the gas-phase abstraction RuCl4 + SiH3 → RuCl3 + SiH3Cl / ωB97X-D3(BJ) (remark: a ground state's spin is unsure) / ΔS of reaction at 1 bar and 298 K 24.7 J/(mol K) / zero-point energy correction to the reaction enthalpy 9.1 kJ mol⁻¹
ligand redistribution RhCl(CO)2(g) + SiH2I2(g) → RhI(CO)2(g) + SiH2ClI(g) / ωB97X-D3(BJ) / ΔS of reaction at 1 bar and 298 K 4.0 J/(mol K) / zero-point energy correction to the reaction enthalpy 0.5 kJ mol⁻¹
the gas-phase abstraction Al(CH3CH(CH3)O)(CH3)2 + OH → Al(CH3CH(CH2)O)(CH3)2 + H2O / ωB97X-D3(BJ) / ΔS of reaction at 1 bar and 298 K 5.5 J/(mol K) / zero-point energy correction to the reaction enthalpy -5.5 kJ mol⁻¹
gas-phase protolysis Rh(CH2CHCHCH2)Cp + HCOOH → Rh(CH2CHCHCH2)(HCOO) + CpH / ωB97X-D3(BJ) / ΔS of reaction at 1 bar and 298 K 10.1 J/(mol K) / zero-point energy correction to the reaction enthalpy -4.1 kJ mol⁻¹
SiCl4 + HN(CH3)2 → SiCl3N(CH3)2 + HCl (gas-phase protonolysis) / ωB97X-D3(BJ) / ΔS of reaction at 1 bar and 298 K -1.4 J/(mol K) / zero-point energy correction to the reaction enthalpy -11.2 kJ mol⁻¹
gas-phase protolysis Pt(MeCp)(CH3)3 + HI → Pt(CH3)3I + MeCpH, MeCpH: 1-methylcyclopentadiene / ωB97X-D3(BJ) / ΔS of reaction at 1 bar and 298 K 43.4 J/(mol K) / zero-point energy correction to the reaction enthalpy 10.4 kJ mol⁻¹
ligand redistribution BCl3(g) + SiH2Cl2(g) → BHCl2(g) + SiHCl3(g) / ωB97X-D3(BJ) / ΔS of reaction at 1 bar and 298 K 5.6 J/(mol K) / zero-point energy correction to the reaction enthalpy 2.2 kJ mol⁻¹
the gas-phase silylation Pt(MeCp)(CH3)3 + SiH4 → Pt(SiH3)(CH3)3 + MeCpH, MeCpH: 1-methylcyclopentadiene / ωB97X-D3(BJ) (remark: a species has a lower, rearranged form) / ΔS of reaction at 1 bar and 298 K 50.8 J/(mol K) / zero-point energy correction to the reaction enthalpy 4.2 kJ mol⁻¹
ligand redistribution MoF6(g) + Si2H6(g) → MoHF5(g) + SiH3SiH2F(g) / ωB97X-D3(BJ) / ΔS of reaction at 1 bar and 298 K 39.0 J/(mol K) / zero-point energy correction to the reaction enthalpy 4.8 kJ mol⁻¹
the gas-phase protolysis MoO2F2 + N2H4 → MoO2(NH2NH)F + HF / ωB97X-D3(BJ) / ΔS of reaction at 1 bar and 298 K -17.5 J/(mol K) / zero-point energy correction to the reaction enthalpy -7.9 kJ mol⁻¹
vapor-phase SiH2 insertion into a bond of SiH(CH3)3 producing CH3SiH2SiH(CH3)CH3 / ωB97X-D3(BJ) / ΔS of reaction at 1 bar and 298 K -136.2 J/(mol K) / zero-point energy correction to the reaction enthalpy 15.6 kJ mol⁻¹
TiF4 + HCOOH → Ti(HCOO)F3 + HF (gas-phase protonolysis) / ωB97X-D3(BJ) / ΔS of reaction at 1 bar and 298 K -10.5 J/(mol K) / zero-point energy correction to the reaction enthalpy -7.2 kJ mol⁻¹
ligand redistribution Ni(CH2CHCH2)2(g) + SiH2Cl2(g) → Ni(CH2CHCH2)Cl(g) + SiH2ClCH2CHCH2(g) / ωB97X-D3(BJ) / ΔS of reaction at 1 bar and 298 K 47.7 J/(mol K) / zero-point energy correction to the reaction enthalpy -1.2 kJ mol⁻¹
gas-phase protolysis IrCp(CO)2 + HCOOH → Ir(HCOO)(CO)2 + CpH / ωB97X-D3(BJ) / ΔS of reaction at 1 bar and 298 K -4.4 J/(mol K) / zero-point energy correction to the reaction enthalpy -1.9 kJ mol⁻¹
vapor-phase SiH2 insertion into a bond of MoO2Cl2 producing MoO2(SiH2Cl)Cl / ωB97X-D3(BJ) (remark: a species has a lower, rearranged form) / ΔS of reaction at 1 bar and 298 K -139.3 J/(mol K) / zero-point energy correction to the reaction enthalpy 15.2 kJ mol⁻¹
gas-phase reaction TiCl4 + cyclo[CH2SiH2CH2SiH2] → Ti(CH2SiH2CH2SiH2Cl)Cl3, second reactant: a molecular model of a carbosilane ring of two Si; surface modeled: a low-k organosilicate / ωB97X-D3(BJ) / ΔS of reaction at 1 bar and 298 K -141.4 J/(mol K) / zero-point energy correction to the reaction enthalpy 3.7 kJ mol⁻¹
gas-phase reaction Hf(MeCp)2(CH3)2 + cyclo[OSiH2OSiH2] → Hf(OSiH2OSiH2CH3)(MeCp)2(CH3), second reactant: a molecular model of a siloxane ring of two Si; surface modeled: silica / ωB97X-D3(BJ) / ΔS of reaction at 1 bar and 298 K -150.4 J/(mol K) / zero-point energy correction to the reaction enthalpy 6.3 kJ mol⁻¹
gas-phase oxidative addition Ru(acac)2(CO) + SiH4 → RuH(SiH3)(acac)2(CO), acac: acetylacetonate / ωB97X-D3(BJ) (remark: a species has a lower, rearranged form) / ΔS of reaction at 1 bar and 298 K -146.0 J/(mol K) / zero-point energy correction to the reaction enthalpy 10.0 kJ mol⁻¹
bimolecular oxidative-addition reaction between W(CO)5(g) and CH3OH(g) producing WH(CH3O)(CO)5(g) / ωB97X-D3(BJ) / ΔS of reaction at 1 bar and 298 K -151.5 J/(mol K) / zero-point energy correction to the reaction enthalpy -6.7 kJ mol⁻¹
the gas-phase reaction SiCl3(CH2CH2CH3) + Si(O)(OSiH3)3 → SiCl3(CH2CHCH3) + Si(OH)(OSiH3)3, second reactant: a molecular model of a non-bridging oxygen, which is an Si-O radical; surface modeled: silica / ωB97X-D3(BJ) / ΔS of reaction at 1 bar and 298 K 18.4 J/(mol K) / zero-point energy correction to the reaction enthalpy -8.1 kJ mol⁻¹
gas-phase reaction CoCp(CO) + cyclo[NHSiH2NHSiH2] → CoH(cyclo[NSiH2NHSiH2])Cp(CO), second reactant: a molecular model of a silazane ring of two Si; surface modeled: silicon nitride / ωB97X-D3(BJ) (remark: a structure keeps a stray imaginary mode) / ΔS of reaction at 1 bar and 298 K -184.7 J/(mol K) / zero-point energy correction to the reaction enthalpy 1.6 kJ mol⁻¹
the gas-phase abstraction MoO2Br2 + SiH3 → MoO2Br + SiH3Br / ωB97X-D3(BJ) / ΔS of reaction at 1 bar and 298 K 19.3 J/(mol K) / zero-point energy correction to the reaction enthalpy 7.1 kJ mol⁻¹
the gas-phase oxidative addition Co(CO)2(NO) + SiH2Cl2 → CoH(SiHCl2)(CO)2(NO) / ωB97X-D3(BJ) (remark: spin-contaminated; the bond is only partly broken in the product) / ΔS of reaction at 1 bar and 298 K -177.9 J/(mol K) / zero-point energy correction to the reaction enthalpy 6.3 kJ mol⁻¹
WCl5 + SiH2Cl2 → W(SiHCl2)Cl4 + HCl (silylation, gas phase) / ωB97X-D3(BJ) / ΔS of reaction at 1 bar and 298 K -13.6 J/(mol K) / zero-point energy correction to the reaction enthalpy -4.4 kJ mol⁻¹
vapor-phase SiF2 insertion into a bond of SiH3N(CH3)2 producing CH3N(CH3)SiH2SiHF2 / ωB97X-D3(BJ) / ΔS of reaction at 1 bar and 298 K -167.1 J/(mol K) / zero-point energy correction to the reaction enthalpy 8.0 kJ mol⁻¹
the gas-phase abstraction WO2Cl2 + H → WO2Cl + HCl / ωB97X-D3(BJ) / ΔS of reaction at 1 bar and 298 K 56.8 J/(mol K) / zero-point energy correction to the reaction enthalpy 11.9 kJ mol⁻¹
ligand redistribution TiCl4(g) + Al(C2H5)3(g) → Ti(C2H5)Cl3(g) + Al(C2H5)2Cl(g) / ωB97X-D3(BJ) / ΔS of reaction at 1 bar and 298 K 23.4 J/(mol K) / zero-point energy correction to the reaction enthalpy 0.0 kJ mol⁻¹
the gas-phase reaction Ru(cyclo[CHCHCHCHN])(EtCp) + Si(OH)(NH2)3 → Ru(cyclo[CHCHCHCHN])(OSi(NH2)3) + EtCpH, second reactant: a molecular model of a silanol on nitride; surface modeled: silicon nitride; EtCpH: 1-ethylcyclopentadiene / ωB97X-D3(BJ) (remark: the new group bends back onto the metal, which a surface may not allow) / ΔS of reaction at 1 bar and 298 K 10.0 J/(mol K) / zero-point energy correction to the reaction enthalpy -1.9 kJ mol⁻¹
gas-phase oxidative addition Ir(MeCp) + CH4 → IrH(MeCp)(CH3) / ωB97X-D3(BJ) / ΔS of reaction at 1 bar and 298 K -151.4 J/(mol K) / zero-point energy correction to the reaction enthalpy 1.9 kJ mol⁻¹
gas-phase oxidative addition Ir(MeCp) + Si2H6 → Ir(MeCp)(SiH3)2 / ωB97X-D3(BJ) / ΔS of reaction at 1 bar and 298 K -177.9 J/(mol K) / zero-point energy correction to the reaction enthalpy 9.1 kJ mol⁻¹
gas-phase oxidative addition NbCp(CO)3 + NH3 → NbH(NH2)Cp(CO)3 / ωB97X-D3(BJ) / ΔS of reaction at 1 bar and 298 K -151.0 J/(mol K) / zero-point energy correction to the reaction enthalpy -3.6 kJ mol⁻¹
vapor-phase SiH2 insertion into a bond of TaBr5 producing Ta(SiH2Br)Br4 / ωB97X-D3(BJ) (remark: the bond is only partly broken in the product) / ΔS of reaction at 1 bar and 298 K -157.4 J/(mol K) / zero-point energy correction to the reaction enthalpy 17.2 kJ mol⁻¹